DFT results

According to r²SCAN+rVV10, LaBi6SbS12 [P21/m, No. 11] has a formation energy of -0.69 eV/atom. According to HSEsol, Ag16PbMg8Si7Se32 [P-42m] has a formation energy of -0.60 eV/atom.